Formula  System  Functional  Remark  Change in forward barrier height due to zero-point energy, for hydrogen [eV]  Zero-point energy contribution to the forward reaction barrier for deuterium [eV]  ZPE correction to the reverse activation energy (H) [eV]  Zero-point contribution to the barrier of the back reaction with deuterium [eV]  Zero-point vibrational energy (ZPVE) correction to the energy of reaction, with H [eV]  Reaction-energy shift from zero-point motion for ²H [eV]
near-interface C dangling bond with three Si back-bonds at SiO$_2$ on both polar faces of 4H-SiC, in model 3  0.8 Å into the 4H-SiC from interface 2, the C face, (000-1), of 4H-SiC against SiO2, total charge 0, reaction: C-H → bare C + H on a nearby anion  DFT (r2SCAN)  one path at one site in one model; the end is hardly a minimum; only H's modes are counted, with one too many at the saddle; the same calculation in HSE06 missed its lab check  -0.003  -0.002  -0.016  -0.011  0.013  0.009
normal Si-O bond near the interface of a-SiO$_2$ on beta-Ga$_2$O$_3$($\bar{2}$01)  1.7 Å into the amorphous SiO2 from interface 1, total charge 0, reaction: Si-O + a free H atom → Si• + H-O  DFT (r2SCAN)  one path at one site in one model; the bonds that change differ from those named; an end point may not be fully relaxed; a higher saddle may be missing; more than one step, with one saddle converged; the path dips below its start; the path dips below its end; the reactants have a lower arrangement; only H's modes are counted; not checked against measurements  -0.025  -0.017  -0.194  -0.137  0.170  0.120